Computed values

compound; symmetry; case; theory; remark; result
H_fcc/Ru(0001) at θ_H = 1; -; "C atom (bonded to 3 H and N; one of 8 alike) of intact adsorbed Hf(NMe2)4, adsorbate coverage of 0.99 per nm²"; PBEsol ΔSCF on r2SCAN+rVV10 geometries; "not checked against measurements; partly dissociated, with a bond stretched by over 18%; a bond of the surface opens"; C 1s core-electron binding energy shift (ΔCEBE) from C attached to 3 H and one N in an isolated Hf(NMe2)4 molecule after adding the work function of the surface without adsorbate -0.53 eV
bare MgO(100) surface; -; C atom (bonded to 2 O, and to O of the surface) of intact adsorbed CO2, adsorbate coverage of 0.71 per nm²; PBEsol ΔSCF on r2SCAN+rVV10 geometries; "not checked against measurements; less sure, as electrons probably drifted into a level that the hole pulls down"; carbon 1s core-electron binding energy shift (ΔCEBE) from C bonded to 2 O in gaseous CO2 -3.72 eV
OH-terminated amorphous SiO2 (4.1 OH nm⁻²); -; "C atom (in a molecule with no bond to the surface; bonded to 3 H and C; 0.5 Å below the adsorbate-free surface's top heavy atom) of intact adsorbed GaEt3, adsorbate coverage of 0.69 per nm²"; HSE06 ΔSCF on r2SCAN+rVV10 geometries; "not checked against measurements; one small patch, and a learned potential made the glass; the surface is metastable, as it has a lower form"; C 1s XPS chemical shift vs. C bonded to 3 H and one C in gaseous TEGa -0.45 eV
bare RuAl(110) surface; -; "C atom (in C2H5Zn; bonded to 2 H, C and Zn) of reacted ZnEt2 (split into C2H5Zn (on Ru) and C2H5 (on Ru)), adsorbate coverage of 1.00 per nm²"; PBEsol ΔSCF on r2SCAN+rVV10 geometries; "not checked against measurements; other products may be lower"; core-level C 1s binding-energy shift (relative to C bonded to 2 H, C and Zn in gaseous ZnEt2, after adding the adsorbate-free surface's work function) -1.49 eV
clean W(110) surface; -; "C atom (bonded to H and 2 C, and to 2 W of the surface; one of 2 alike) of intact adsorbed pyrrole, adsorbate coverage of 0.88 per nm²"; PBEsol ΔSCF on r2SCAN+rVV10 geometries; not checked against measurements; core-level C 1s binding-energy shift (relative to C bonded to H and 2 C in gaseous pyrrole, after adding the adsorbate-free surface's work function) -0.58 eV
clean Co(0001) surface; -; "C atom (bonded to 3 H and N; one of 2 alike) of intact adsorbed SiMe3(NMe2), adsorbate coverage of 1.19 per nm²"; RPBE ΔSCF on r2SCAN+rVV10 geometries; not checked against measurements; C 1s BE shift from C attached to 3 H and one N in TMSDMA vapor, after addition of the adsorbate-free substrate's work function -0.79 eV
clean, distorted cubic TaN(100) surface; -; C atom (bonded to 3 H and C) of intact adsorbed EtSH, adsorbate coverage of 0.65 per nm²; PBEsol ΔSCF on r2SCAN+rVV10 geometries; "not checked against measurements; the thin slab distorts; the surface is metastable, as it has a lower form; the slab is probably too thin, so it may be 0.4 eV off; a charge-transfer final state, so the main line may lie higher"; core-level C 1s binding-energy shift (relative to C bonded to 3 H and C in gaseous EtSH, after adding the adsorbate-free surface's work function) -0.96 eV
hydroxylated wurtzite ZnO(0001), with 5.6 bridging OH per nm²; -; "C atom (in C5H7O2; bonded to 3 H and C; one of 2 alike) of reacted acetylacetone (enol) (split into C5H7O2 (on Zn) and H (on O)), coverage 0.92 per nm²"; HSE06 ΔSCF on r2SCAN+rVV10 geometries; "not checked against measurements; the slab has an unscreened polarization field; other products may be lower"; C 1s chemical shift ΔEb against C with 3 H and one C as neighbours (the heavy one at 1.50 Å) in acetylacetone vapour -1.87 eV
diamond cubic Si; Fd-3m; C on Si's site next to interstitial Cl, charge -1, atom: C with 3 Si at 1.89 to 1.90 Å, part of the defect; HSE06 ΔSCF on r2SCAN geometries; "such values missed their lab check; one k-point can split like atoms by about 0.3 eV"; C 1s core-level binding energy shift relative to substitutional C on the Si site in charge state 0 -2.42 eV
clean Cu(111) surface; -; "C atom (in C3H7Cl2Si; bonded to 2 H, C and Si) of reacted Si(nPr)Cl3 (split into C3H7Cl2Si (on Cu) and Cl (on Cu)), adsorbate coverage of 1.14 per nm²"; PBEsol ΔSCF on r2SCAN+rVV10 geometries; "not checked against measurements; other products may be lower"; core-level C 1s binding-energy shift (relative to C bonded to 2 H, C and Si in gaseous Si(nPr)Cl3, after adding the adsorbate-free surface's work function) -1.86 eV
clean surface of InGaZnO4 in the amorphous phase; -; "C atom (bonded to 2 H, C and Al; C-C 1.53 Å, C-Al 1.96 Å) of intact adsorbed AlEt3, adsorbate coverage of 0.86 per nm²"; PBEsol ΔSCF on r2SCAN+rVV10 geometries; "not checked against measurements; one small patch, and a learned potential made the glass; at best metastable, as a reacted form is lower"; ΔEB(C 1s) with C bonded to 2 H, C and Al in gas-phase AlEt3 as zero -0.33 eV
monoclinic HfO2(-111) hydroxylated to 2.3 bridged and 2.3 terminal OH groups/nm²; -; "C atom (in C3H7Cl2Si; bonded to 2 H, C and Si) of the adsorbed product of the step O-H* + Si(nPr)Cl3 → O-Si(nPr)Cl2* + HCl, adsorbate coverage of 0.76 per nm²"; PBEsol ΔSCF on r2SCAN+rVV10 geometries; "not checked against measurements; the product may have lower forms"; core-level C 1s binding-energy shift (relative to C bonded to 2 H, C and Si in gaseous Si(nPr)Cl3) -2.11 eV